First-principles data

- Ca3OTe2 (space group No. 15): r2SCAN+rVV10 electron DOS mass mde 1.2 m_0, effective density of states in the conduction band at 300 K 3.3e+19 cm^-3, energy offset of the second conduction band from the first 0.06 eV, hole eff. mass 1.2 m_0, hole density-of-states effective mass 2.6 m_0, effective density of states at the valence band edge at 300 K 1e+20 cm^-3
- K3La(PO4)2 (space group No. 11): r2SCAN meta-GGA shear modulus of elasticity 24.9 GPa, Young's modulus 65.0 GPa, Poisson's coefficient ν 0.31, crystallographic density Dx 3.62 g/cm3, incompressibility K 54.9 GPa, AU 1.1
- SrNi2Cu4 (space group I4/mmm): r2SCAN meta-GGA Sr 4d projected DOS at the Fermi level (states/eV per Sr atom) 0.41, Ni 3d projected DOS at the Fermi level (states/eV per Ni atom) 1.03, Cu 3d projected DOS at the Fermi level (states/eV per Cu atom) 0.11
- ScMn3Pt4 (space group No. 51): r2SCAN meta-GGA density of states at the Fermi level 0.39 per eV per atom
- Rb4HgF7 (space group C2/m): r2SCAN meta-GGA hole effective mass along b 0.96 m_0, valence-band hole effective mass at an angle of 6° to the reciprocal axis a* 35 m_0
- LaEu3Si4 (space group No. 25): r2SCAN meta-GGA average Bader volume of La 25.4 Å^3, average Bader volume of Eu 22.2 Å^3, average Bader volume of Si 27.4 Å^3
- AgCO2N3 (space group No. 57): r2SCAN meta-GGA me* 2.50 m_0
- Y4RhPt3 (space group No. 25): r2SCAN meta-GGA absorption cross section per unit volume of a small sphere in water from 400 to 700 nm 15 μm²/μm³, absorption cross section per unit volume of a small sphere in water from 700 to 1350 nm 6.5 μm²/μm³